| crystal | space group | theory | formation energy [eV per atom] |
|---|---|---|---|
| CS2Sc4Se | P2/m, No. 10 | PBEsol | -1.6 |
| RuTa2 | I4/mmm, No. 139 | SevenNet-l3i5 (machine-learned potential) | -0.3 |
| GaLiO2 | R-3m, No. 166 | r²SCAN | -2.0 |
| Na2Se4TaTl | I-42m, No. 121 | PBEsol | -0.8 |